Ta(HCl)NCl<sub>3</sub>_ad on N-term. ε-TaN(10-11)
functional: rev-vdW-DF2
remark: some starts fell apart, so it may be short-lived
shortest Ta–N bond length between adsorbate and surface: 2.05 angstrom
shortest tantalum-tantalum bond from adsorbate to surface: 2.90 angstrom
shortest Cl–Ta bond length between adsorbate and surface: 2.50 angstrom
shortest N–Ta bond length between adsorbate and surface: 2.06 angstrom
d<sub>max</sub>(Ta-Cl) within the adsorbate: 2.70 angstrom
d(Cl–H) in the adsorbate: 1.36 angstrom